DFT results

H adatom on the Mo(110) surface with an initial (CH3)3CN areal density of 2.9 nm⁻², 1.75 nm² cell | r2SCAN+rVV10//rev-vdW-DF2 (remark: the same calculation in rev-vdW-DF2 missed its lab check on clean surfaces; the clean surface's cell may differ in width) | ΔΔE_ads vs. clean surface (positive = weaker binding): -0.07 eV